Computed values

r2SCAN meta-GGA run on amorphous InGaZnO4 of low density (5.24 g/cm³), Zn atom (bonded to 4 O; 3.62 Å from the defect) at an O vacancy holding one H (charge +1; as H on metal; the missing O was bonded to 2 Ga and 1 Zn; nearest metals Ga at 1.8 Å, Zn at 2.0 Å, Ga at 2.7 Å, Zn at 3.1 Å and Zn at 3.6 Å) (remark: such values missed their lab check; a learned potential made the glass) finished: quadrupole coupling C_Q of ⁶⁷Zn = 32.8 MHz, field-gradient asymmetry η = 0.10